Computed values

Task: estimate the DD-PBE0 result for a peroxide defect formed by hole self-trapping (charge state +2) in a-Ga$_2$O$_3$ (on atoms within a few Å of an O site at the top of the valence band, originally bonded to Ga at 1.78 Å, Ga at 1.78 Å, Fermi level at the conduction band minimum, against the perfect film) (remark: a learned potential made the glass; not checked against measurements, and a related check on crystals missed; one site in one model).
Answer: defect formation energy, q = +2 6.41 eV

Task: estimate the r2SCAN result for Pt substituting for Cu at an extrinsic stacking fault (ESF) on (111) in cubic Cu in Fm-3m.
Answer: net atomic charge of Pt from Bader analysis, site nearest the fault plane -0.74 e, distance between platinum and its closest atom, for Pt on the site nearest the fault plane 2.569 Å, Bader charge of Pt far from the fault -0.74 e, Pt nearest-neighbour distance far from the fault plane 2.569 Å and relaxation volume at a bulk-like site far from the fault plane 4.8 Å^3

Task: estimate the rev-vdW-DF2 result for the reaction Mo(Cp)* → Mo* + (Cp)* on Si-terminated Mo3Si(110).
Answer: stretched Mo-C bond length in the TS geometry (bond breaking) 3.02 Å, magnitude of the imaginary vibrational wavenumber at the saddle point, slab kept rigid 26 cm^-1, Bader charge on the adsorbate in the transition state (net) -0.17 e and ΔE$_{ZPE}$‡ for the forward reaction -0.08 eV

Task: estimate the LAK on r2SCAN geometries result for an O atom (neighbours Ga at 1.82 Å (which has 3 O), Zn at 1.95 Å (4 O), In at 2.07 Å (4 O); 2.79 Å from the defect) at an O vacancy (charge +1; the missing O was bonded to 2 In and 1 Ga; nearest metals Ga at 1.7 Å, In at 2.3 Å, In at 2.3 Å, Ga at 3.3 Å and Zn at 3.3 Å) in amorphous InGaZnO4 of low density (4.75 g/cm³) (remark: not checked against measurements; a learned potential made the glass; this form is never the stable one in HSE06).
Answer: isotropic component of the ¹⁷O hyperfine tensor -75.5 MHz, principal ¹⁷O hyperfine coupling constant of smallest magnitude -67.2 MHz, ¹⁷O hyperfine coupling A$_{yy}$ (intermediate-magnitude principal value) -67.3 MHz and largest-magnitude ¹⁷O A-tensor principal component -91.9 MHz

Q: What does r2SCAN give for a C–O defect pair (C$_\text{N}$–O$_\text{N}$) in beta-Si$_3$N$_4$ (charge 0, Cs symmetry, atom: the defect's O, with 3 Si as neighbours)?
A: The Einstein frequency along the stiffest axis (all other atoms fixed) is 664 cm^-1, the Einstein wavenumber along the intermediate principal axis (all other atoms fixed) is 562 cm^-1 and the Einstein wavenumber along the softest principal axis (all other atoms fixed) is 406 cm^-1.

Q: What does r2SCAN on r2SCAN+rVV10 geometries give for a Cl atom (in Cl5Si2; bonded to Si; one of 5 alike) of reacted Si2Cl6 (split into Cl5Si2 (on O) and Cl (on Si)) on dried amorphous SiO$_2$ substrate with exposed, strained silicon sites and 1.4 × 10¹⁴ free OH groups per cm² (adsorbed at an areal density of 0.69/nm²) (remark: one small patch, and a learned potential made the glass; the surface is metastable, as it has a lower form; other products may be lower)?
A: The Q$_{Bader}$ of Cl (ground state) is -0.73 e, the final-state partial charge on Cl from Bader analysis, including the charge of the core hole is 0.02 e, the number of electrons gained by the adsorbate on core-hole formation from Bader analysis, which overestimates the charge transfer is 0.07 and the peak-to-peak variation of the initial-state chlorine 2p3/2 shift among like atoms is 0.11 eV.

Q: What does rev-vdW-DF2//r2SCAN+rVV10 give for TiCl4 adsorbed on bare tetragonal SrTiO3(001), TiO2-ended (coverage 0.83 per nm², intact) (remark: not checked against measurements; partly dissociated, with a bond stretched by over 18%; the real surface's reconstruction is left out; at best metastable, as a reacted form is lower in r2SCAN+rVV10; a bond of the surface opens)?
A: The ΔE$_{ads}$ (negative means binding) is -2.74 eV.

Q: What does r2SCAN+rVV10 give for Sn adsorbed on free-standing single-layer GaS?
A: The thermodynamically stable charge state with the Fermi level at mid-gap is 1 e.

Task: estimate the HSE06-D3(BJ)//r2SCAN+rVV10 result for the reaction CH3* + H* → CH4(g) (recombinative desorption) at facing atoms of two dimer rows (Ge-CH3 and Ge-H) on otherwise H-covered Si(001)-2×1 (2.36 nm² cell) (remark: not checked against measurements; a state with two lone dangling bonds may have a lower, spin-polarized form).
Answer: ΔE$_{rxn}$ (separated products) 1.41 eV, pre-desorption reaction energy (to adsorbed products) 1.24 eV and product desorption energy 0.18 eV

Task: estimate the HSE06 ΔSCF on r2SCAN+rVV10 geometries result for an N atom (in C9H24HfN3; bonded to 2 C and Hf; one of 3 alike) of the adsorbed product of the step Si-H* + Hf(NEtMe)4 → Si-Hf(NEtMe)3* + HNEtMe on H-covered Si(100)-p(2×1) with all dimers doubly occupied (one H per dimer Si) (adsorbed at an areal density of 0.85/nm²) (remark: not checked against measurements; the product may have lower forms).
Answer: XPS chemical shift of N 1s referenced to N bonded to 2 C and one Hf in TEMAHf vapor -0.05 eV

Task: estimate the r2SCAN result for a C–H defect pair (C$_\text{O}$–H$_\text{i}$) in alpha-Al$_2$O$_3$ (defect charge of +1).
Answer: q$_{Bader}$(O) averaged over 2 atoms 4.5 Å from the defect center -1.67 e, Al Bader charge (one atom, 4.6 Å from the defect center) 2.49 e and O Bader charge (one atom, 5.0 Å from the defect center) -1.67 e

Task: estimate the DD-PBE0 on HSE06 geometries result for Mn on the Ga site (Mn$_\text{Ga}$) in wurtzite GaN in P6$_3$mc (charge 0, spin 2, about C3v symmetry, nucleus: Ga with 4 N at 1.93 to 1.96 Å, 3.19 Å from the atom with the most spin, mean of 6 alike) (remark: the isotropic part lacks core polarization).
Answer: isotropic hf interaction constant a of ⁶⁹Ga 13.8 MHz and Ga-69 dipolar hyperfine constant A$_{dip}$ (A∥ = A$_{iso}$ + 2A_dip) 0.92 MHz

Task: estimate the LDA result for zinc blende GaN with Sc on 58.3% of the cation sites (stress-free, one quasi-random Sc28Ga20N48 cell) (remark: not checked against measurements).
Answer: energy referenced to the wurtzite polymorph 132.2 meV per formula unit

Q: What does r2SCAN give for an O atom (bonded to 2 In and 1 Zn; 3.32 Å from the defect) at an O vacancy (charge +2; the missing O was bonded to 2 In and 1 Ga; nearest metals In at 2.0 Å, In at 2.2 Å, Ga at 2.3 Å, In at 3.6 Å and Zn at 3.8 Å) in a-InGaZnO (In:Ga:Zn = 10:1:1) (remark: not checked against measurements; a learned potential made the glass; includes a lasting rearrangement of the glass; without the cell's charged background, about 0.2 eV higher per unit of positive charge; with the core hole its sign may differ)?
A: The initial-state O 1s binding energy relative to the average for oxygen in the defect-free film is 0.05 eV and the O 1s binding energy shift without final-state effects, relative to the same atom in the absence of the defect is 0.34 eV.

Q: What does r2SCAN+rVV10 give for lone zirconium adatom on suspended monolayer graphene with a subnanometre one-ring pore (six C atoms removed) whose 6 edge atoms are each capped by one hydrogen atom (remark: this method missed its lab check; a site away from the opening is lower)?
A: The binding energy at the most stable site, relative to the free atom (positive = bound) is 2.24 eV, the energy at the most stable site relative to bulk Zr is 3.72 eV and the energy of the lowest-energy site referenced to the adatom on the pristine sheet is -0.37 eV.

Q: What does HSE06-D3(BJ)//r2SCAN+rVV10 give for the reaction O-H* + HfCp2Me2 → O-Hf(C5H5)Me2* + CpH (HfCp2Me2 = bis(cyclopentadienyl)dimethylhafnium) at a full inhibitor layer of acetic acid (bound by AcOH + OH* → C2H3O2* + H2O; 6.7 per nm²), less one molecule per cell, on amorphous HfO$_2$ with 6.7 OH per 100 Å² of surface (in-plane cell area 1.19 nm²) (remark: not checked against measurements; a surface atom is drawn up, over an unknown barrier; one patch of a glass that a learned potential made)?
A: The reaction energy to the adsorbed products, relative to the separated reactants is -0.50 eV and the ΔE, separated reactants → separated products is -0.14 eV.